PBE+D3(BJ) gives NbW3S8 [P-6m2] (+2.4% biaxial strain in the (0001) plane) (remark: doubtful: the average over energy may be far from the value at the Fermi level itself, and can even change the other way) a N(E) within ~0.4 eV of EF of 0.192 states/eV per atom.

r2SCAN gives HfMo₂TiO₈ [Pm, no. 6] (pressurized to 8 GPa) a N(E) within ~0.4 eV of EF of 0.361 states/eV per atom.

LDA gives Co₃PtSiGe [Pm, no. 6] a N(E) within ~0.4 eV of EF of 0.939 states/eV per atom, an electron spin polarization in an energy window around EF of -20.14 % and a highest spin moment of any atom of 0.589 Bohr magnetons.

r2SCAN gives NbZr₂TiO₈ [C2/m, no. 12] (remark: doubtful) a N(E) within ~0.4 eV of EF of 0.269 states/eV per atom and an electron spin polarization in an energy window around EF of 77.56 %.

GFN1-xTB (tight binding) predicts that Mo₃ReS₆Se₂ [P3m1, no. 156] (remark: doubtful: it relaxed to a cell whose proportions differ from the given one's by over 8%) has a N(E) within ~0.4 eV of EF of 0.248 states/eV per atom.

LDA gives Mo₃ReS₈ [Pm, no. 6] (-0.8% biaxial strain parallel to (001)) a N(E) within ~0.4 eV of EF of 0.235 states/eV per atom.

LDA gives Sc₂Ge₃Se₆ [R3m, no. 160] a N(E) within ~0.4 eV of EF of 0.209 states/eV per atom.

PBE gives NbCo₆Ge₃Si₃ [P6mm, no. 183] (sheared by +3% between the [0001] and [11̄00] axes) a N(E) within ~0.4 eV of EF of 0.665 states/eV per atom.

GFN1-xTB (tight binding) predicts that TaSi₅C₆ [P3m1, no. 156] has a N(E) within ~0.4 eV of EF of 0.212 states/eV per atom.

r2SCAN predicts that PdSe [P42/m] has a N(E) within ~0.4 eV of EF of 0.159 states/eV per atom.

SCAN predicts that LuCo₄P₂ [P4₂/mnm, no. 136] has a N(E) within ~0.4 eV of EF of 0.891 states/eV per atom.

PBE predicts that LuScNi4O8 [C2/m] has a N(E) within ~0.4 eV of EF of 0.388 states/eV per atom.

PBE gives Ti₃Mo₅CN₇ [Cm, no. 8] a N(E) within ~0.4 eV of EF of 0.402 states/eV per atom.

SCAN gives Mn₆Pt₅Cu [Pmmm, no. 47] a N(E) within ~0.4 eV of EF of 0.340 states/eV per atom, an electron spin polarization in an energy window around EF of -17.61 % and a highest spin moment of any atom of 4.111 Bohr magnetons.

r2SCAN+rVV10 gives Ta₂MoS₈ [Cmmm, no. 65] a N(E) within ~0.4 eV of EF of 0.502 states/eV per atom.

PBEsol gives TaSiC2 [Pm] a N(E) within ~0.4 eV of EF of 0.353 states/eV per atom.